{"compound": "Ba2 Mn1 O8 Re1 Sr1", "space_group": "R3m", "method": "optB88-vdW", "remark": "doubtful: it includes the strain energy of another functional's geometry", "formation energy referenced to the R-3m phases of Ba2SrMn2O8 and Ba2SrRe2O8 [meV atom⁻¹]": -4.509}